First-principles data

## Pt2Mo-type Ni₂V, (001) facet, 11.3 Å thin film
WC results
remark: doubtful: it includes the strain energy of another functional's geometry
surface energy γ: 3.05 J/m^2